Calculated properties

crystal, case, theory, remark, result
gaseous SbCl2(NHMe)⁺, "doublet, cation of: dichloro(methylamido)antimony", ωB97X-D3(BJ), the ion is at best metastable, Sb-Cl distance (center to ligand) 2.284 Å; Sb-N distance 2.199 Å; Cl-Sb-Cl angle 98 degrees; Cl-Sb-N angle 89 degrees
gaseous SbCl2(NiPr2), -, PBE0-D3(BJ), -, Sb-Cl distance (centre to ligand) 2.363 Å; Sb-N distance (centre to ligand) 1.980 Å; intrinsic atomic orbital charge on the central Sb 1.06 e; Bader charge on the central Sb 1.60 e